Calculated properties

| Crystal | Space group | System | Functional | Remark | Result |
|---|---|---|---|---|---|
| hexagonal BaHfNi₄Al₆ | P6/mmm | -3% uniaxial strain along [1-100], other dimensions held | MACE-MPA-0 (machine-learned potential) | - | E_strained − E_unstrained 7.327 meV per atom; σ (uniaxial, tension positive) -5.073 GPa |
| trigonal ordered Sn₀.₅Ge₀.₅Se₂ | P3̄m1 | +2.4% uniaxial strain along [0001], other dimensions held | r2SCAN+D3(BJ) | - | E_strained − E_unstrained 0.972 meV per atom; σ (uniaxial, tension positive) 0.609 GPa |
| tetragonal HfO₂ (hafnia) | P4₂/nmc | -3% biaxial strain in the (001) plane | PET-OMAD-S (machine-learned potential) | - | E_strained − E_unstrained 37.45 meV per atom; average in-plane stress (σxx + σyy)/2 (tensile > 0) -19.34 GPa |
| tetragonal Hf₅TiN₆ | P4/mmm | +2% uniaxial strain along [100] | PET-OMAD-S (machine-learned potential) | - | E_strained − E_unstrained 4.639 meV per atom; σ (uniaxial, tension positive) 6.663 GPa |
| beta-molybdenum disilicide | P6₂22 | +1% biaxial strain in the (0001) plane | r2SCAN | - | E_strained − E_unstrained 3.436 meV per atom; average in-plane stress (σxx + σyy)/2 (tensile > 0) 4.173 GPa |
| tetragonal TiNi₂AuZn₂ | P4mm | -1.6% biaxial strain in the (100) plane | PBE | doubtful | E_strained − E_unstrained 1.761 meV per atom |
| rhombohedral BiSb₃Te₆ | R3m | -2.4% uniaxial strain along [1-100] | PBE+D3(BJ) | - | E_strained − E_unstrained 2.961 meV per atom; σ (uniaxial, tension positive) -1.215 GPa |
| corundum-type vanadium(III) oxide | R3̄c | +2% uniaxial strain along [1-100] | PET-OMat-S (machine-learned potential) | - | E_strained − E_unstrained 2.384 meV per atom; σ (uniaxial, tension positive) 3.533 GPa |